Calculated properties

crystal	system	method	remark	core-level Al 2p3/2 binding-energy shift (relative to the substrate's own line) [eV]
bare α-Al2O3(0001)	surface Al atom (bonded to 3 O, and to Cl of the adsorbate; 0.4 Å above the adsorbate-free surface's top heavy atom; one of 2 alike) beside the adsorbed product of the step HfCl4 → HfCl3* + Cl*, coverage 0.73 per nm²	PBEsol ΔSCF on r2SCAN+rVV10 geometries	its lab check passed, but had no case like this; the product may have lower forms	0.11